crystal, system, functional, remark, result
(C5H5)Hf[N(CH3)2]3 adsorbed on a bare Rh(111) slab, "coverage 1.01 per nm², intact", r2SCAN+rVV10, "this method missed its lab check; partly dissociated, with a bond stretched by over 18%", adsorption energy (negative if bound) -3.91 eV
TaCl₅ on GaN(0001) with 75% of top Ga sites capped by NH₂ and 25% by NH₃, "coverage 0.95 per nm², intact", RPBE-D3//r2SCAN+rVV10, not checked against measurements; the slab has an unscreened polarization field, adsorption energy (negative if bound) -0.67 eV
AlI₃_ad on the CoAl(110) facet terminated by both Al and Co and already bearing CO at a surface density of 6.6 nm⁻², 0.91 nm² cell, RPBE//rev-vdW-DF2, the same calculation in rev-vdW-DF2 missed its lab check on clean surfaces, adsorption energy (negative if bound) 0.21 eV
Cl₂ adsorbate on a bare β-Si₃N₄(0001) slab, "coverage 0.67 per nm², intact", r2SCAN+rVV10, "not checked against measurements; the surface is metastable, as it has a lower form; at best metastable, as a reacted form is lower in r2SCAN+rVV10", adsorption energy (negative if bound) -1.23 eV
"PH₃ on hydroxylated α-Al₂O₃(11̄02) (4.1 terminal OH, 4.1 bridging OH per nm²)", "coverage 0.82 per nm², intact", HSE06-D3//r2SCAN+rVV10, not checked against measurements, adsorption energy (negative if bound) -1.05 eV
Al(CH₃)₃ on Al₃Ta(110) with Al termination and an Ta precoverage of 17.9 per nm², 1.4 nm² cell, rev-vdW-DF2, this method missed its lab check on clean surfaces; an adsorbed state may be short-lived; it may split as it lands, adsorption energy (negative if bound) -3.08 eV
HCOOH on I-precovered Mo(110) (5.3 I/nm²), 1.12 nm² cell, rev-vdW-DF2, this method missed its lab check on clean surfaces, adsorption energy (negative if bound) -0.84 eV; change in adsorption energy from the clean surface (positive if weaker) 0.85 eV
Ru(acac)2(CO)2 adsorbed on Ru(10-15) precovered with 5.9 O per nm², "1.69 nm² cell, acac: acetylacetonate", r2SCAN+rVV10//rev-vdW-DF2, "the same calculation in rev-vdW-DF2 missed its lab check on clean surfaces; the layer rearranges into a higher form than its reference, and a lower one may exist; the search may have missed a lower arrangement of the layer", adsorption energy (negative if bound) -2.60 eV